r2SCAN with independent particles and HSE06's gap, at 589 nm run on NaHfF5 (space group Cmcm), gap: HSE06, wavelength: 589, thickness: 500 finished: sub-direct-gap refractive index n(589 nm) = 1.45, refractive-index anisotropy Δn at 589 nm (when below the direct energy gap) = 0.014